Compound	System	Method	Remark	¹⁷O QCC (C_Q) [MHz]
amorphous Ga2O3	O atom (bonded to 4 Ga; 3.49 Å from the defect) at interstitial H (charge -1; as a hydroxyl; nearest metals Ga at 2.0 Å, Ga at 2.5 Å, Ga at 2.5 Å, Ga at 3.1 Å and Ga at 3.7 Å)	LAK on r²SCAN geometries	such values missed their lab check; a learned potential made the glass; metals trap two of the electrons, and in HSE06 such forms are almost never as stable as charge +1; the sign means little, as η is near 1	-2.90
glassy InGaZnO4	O atom (bonded to 1 Ga and 2 Zn; 3.39 Å from the defect) at interstitial H (charge +1; as a hydroxyl; nearest metals Ga at 2.4 Å, Ga at 2.5 Å, Zn at 2.7 Å, Ga at 3.0 Å and Ga at 3.1 Å)	HSE06 on r²SCAN geometries	such values missed their lab check; a learned potential made the glass	5.69